{"compound": "clean Pt(111)", "system": "Co atom (in C11H10Co2O5; bonded to 4 C, and to Pt of the surface) of the adsorbed product of the step CCTBA → CO* + C11H10Co2O5* (CCTBA dissociates at its Co-C bond), adsorbed at a surface density of 0.94 × 10¹⁴ per cm²", "method": "r2SCAN+rVV10", "remark": "the program warned about the relaxation's electronic state; the product may have lower forms", "d_min(Co–C) [Å]": 1.72, "Co-C bond length (max) [Å]": 1.97, "length of the Co-Pt bond to the substrate [Å]": 2.78, "height h above the top non-H atom of the adsorbate-free slab [Å]": 2.3}